First-principles data

1. BaPt₂Sb₂(110) (space group C2/m, monoclinic), 14.3 Å thick film: r2SCAN+rVV10+SOC WF 3.85 eV
2. BaPdSn₃, (100)-oriented film, approximately 10 Å thick: HISS+SOC computed electronic band gap 0.00 eV
3. LaTi₂Ga₄, (100)-oriented film, ≈14-Å-thick layer, indices in the ordered crystal's lattice basis: AM05 WF 4.06 eV
4. TaNb₂Al(110) (space group P4/mmm, tetragonal), 11.9 Å thick film: HSE06 computed electronic band gap 0.00 eV